HfFe₂Ni₃ (space group Imm2) by RPA@PBEsol (remark: doubtful: it includes the strain energy of another functional's geometry) -> mixing energy relative to HfFe₅ and HfNi₅ in the F-43m structure 32.07 meV atom⁻¹